We ran BEEF-vdW on rev-vdW-DF2 geometries on an ordered monolayer of the amine C18H39N (R-NH2 → RNH2*, R = octadecyl) on pristine (111) facet of Pt (packing density 5 molecules/nm², 1 per supercell) (remark: not checked against measurements) and found that its reaction energy per molecule (from the uncoated surface and the gas, negative if favourable) is -1.42 eV and its work function of the uncoated surface is 5.92 eV.

When an ordered monolayer of the phosphonic acid C6H7O3P (R-PO(OH)2 → RPO3H* + ½ H2, R = phenyl) on pristine (111) facet of Rh (packing density 4.02 molecules/nm², 2 per supercell) is calculated with BEEF-vdW on rev-vdW-DF2 geometries (remark: not checked against measurements), the reaction energy per molecule (from the uncoated surface and the gas, negative if favourable) is -1.33 eV and the work function of the uncoated surface is 5.36 eV.

We ran rev-vdW-DF2 on an ordered monolayer of the sulfonic acid C12H26O3S (R-SO3H → RSO3* + ½ H2, R = dodecyl) on pristine (111) facet of Al (packing density 3.63 molecules/nm², 1 per supercell) (remark: not checked against measurements; a thicker slab binds a little more weakly) and found that its reaction energy per molecule (from the uncoated surface and the gas, negative if favourable) is -3.06 eV and its reaction energy per area (from the uncoated surface and the gas, negative if favourable) is -11.1 eV/nm².

We ran optB88-vdW on rev-vdW-DF2 geometries on an ordered monolayer of the carboxylic acid C11H5F17O2 (R-COOH → RCOO* + H*, R = 1H,1H,2H,2H-perfluorodecyl, H* on a surface anion) on bare rutile TiO2(110) (2.09 molecules per nm², 2 per cell) (remark: not checked against measurements; sensitive to the slab's thickness) and found that its reaction energy per molecule (from the uncoated surface and the gas, negative if favourable) is -2.99 eV.

We ran BEEF-vdW on rev-vdW-DF2 geometries on an ordered monolayer of the amine C10H6F17N (R-NH2 → RNH2*, R = 1H,1H,2H,2H-perfluorodecyl) on clean GaN(10-10) surface (packing density 3.04 molecules/nm², 1 per supercell) (remark: not checked against measurements; protons moved, so the layer isn't quite the equation's product) and found that its reaction energy per molecule (from the uncoated surface and the gas, negative if favourable) is -2.65 eV.